| crystal | system | theory | remark | nuclear quadrupole coupling constant C_Q of ¹⁷O [MHz] |
|---|---|---|---|---|
| amorphous InGaZnO4 (cooled at 270 K/ps) | O atom (bonded to 2 In and 2 Ga at 1.89 to 2.25 Å), defect-free, quenched sample 2 | LAK on r2SCAN geometries | such values missed their lab check; a learned potential made the glass | 2.70 |